Calculated properties

(0 1 0)-oriented K2W2O7 surface (P21/c, monoclinic), 6.9 Å thick film / DFT (PBEsol) / valence band maximum below the vacuum level: 5.6 eV
(1 1 0)-oriented HgZn2S3 surface (P21, monoclinic), 11.4 Å thick film / DFT (r2SCAN) / valence band maximum below the vacuum level: 6.2 eV
(11-20)-oriented ZnInAsSe surface (R3m, rhombohedral), 12.5 Å thick film / DFT (r2SCAN) / valence band maximum below the vacuum level: 5.5 eV
(1 0 0)-oriented AuInTe2 surface (P21, monoclinic), 13.7 Å thick film / hybrid DFT (HSE06) / valence band maximum below the vacuum level: 5.5 eV
(11-20)-oriented RbMgCrBr6 surface (P312, trigonal), 6.6 Å thick film / HISS / valence band maximum below the vacuum level: 8.1 eV
(1 0 0)-oriented K2CuNbS4 surface (Fddd, orthorhombic), 5.5 Å thick film / DFT (r2SCAN) / valence band maximum below the vacuum level: 4.2 eV
(10-10)-oriented Rb2LiCrBr6 surface (P-3m1, trigonal), 12.6 Å thick film / hybrid DFT (HSE06) / valence band maximum below the vacuum level: 6.5 eV
(0 1 0)-oriented Pb4SnSe2Te3 surface (C2/m, monoclinic), 8.9 Å thick film / DFT (PBEsol) / valence band maximum below the vacuum level: 4.7 eV
(11-20)-oriented CdZn2S2Te surface (P3m1, trigonal), 10.2 Å thick film / SG4 / valence band maximum below the vacuum level: 5.2 eV
AgTl2VCl6, (10-10)-oriented film, ~12 Å thick, indexed on the ordered crystal's axes, outermost Cl replaced by F / hybrid DFT (HSE06) / valence band maximum below the vacuum level: 6.6 eV
(1 0 0)-oriented FrGaSSe surface (P-1, triclinic), 16.6 Å thick film / DFT (r2SCAN) / valence band maximum below the vacuum level: 5.4 eV
(1 1 0)-oriented KCuH2 surface (C2/m, monoclinic), 4.2 Å thick film / hybrid DFT (HSE06) / valence band maximum below the vacuum level: 4.1 eV
At (Cmce, orthorhombic), freestanding sheet, 1-layer-thick film / rVV10 / valence band maximum below the vacuum level: 5.7 eV
RbLi2F3 (I4/mmm), (100) surface, 3.8 Å film / WC / valence band maximum below the vacuum level: 6.8 eV
GaNbO4 (P2/c), (010) surface, 11.1 Å film / EV93 / valence band maximum below the vacuum level: 6.7 eV
Ag2WSe4, freestanding sheet / rev-vdW-DF2 / valence band maximum below the vacuum level: 5.3 eV